Calculations on interstitial O near the interface of amorphous HfO2 on amorphous InGaZnO4 (6.1 Å into the amorphous InGaZnO4 from interface 1, bonded to 1 In + 1 O + 1 Zn at charge 0, bonded to 3 Ga + 1 In at charge -2) with TASK (remark: one site in one model; shallow levels aren't counted) yield a stable charge state at the VBM of amorphous InGaZnO₄ of 0.00 e and a stable charge state with the Fermi level at the conduction band minimum of a-InGaZnO₄ of -2 e.
Calculations on an O vacancy with added NH near the interface of amorphous SiO₂ on amorphous InGaZnO₄ (2.2 Å into the amorphous InGaZnO4 from interface 1) with HSE06 (remark: one site in one model; shallow levels aren't counted; the passivant doesn't stay bonded at the defect; a nearby site is lower; a lower state of another sort isn't counted; includes a wider rearrangement of the stack; a more oxidized form may be more stable) yield a stable charge state at the VBM of amorphous InGaZnO₄ of 6 e and a stable charge state with the Fermi level at the conduction band minimum of a-InGaZnO₄ of 0.00 e.